a Zn3In20SnO32(100) slab (P-43m) was studied in r2SCAN+rVV10, where its surface energy per unit area equals 0.90 J/m².
The (105) surface of NaAcS2 (I41/amd) was studied in r2SCAN+rVV10, where its surface energy per unit area equals 0.65 J/m².
an ordered Cs2BeSn0.5Ge0.5Te4(013) slab (F222) was studied in r2SCAN+rVV10, where its surface energy per unit area equals 0.21 J/m².
an ordered CuMgHg1.5Cd0.5GaTe5(150) slab (C2) was studied in r2SCAN+rVV10, where its surface energy per unit area equals 0.40 J/m².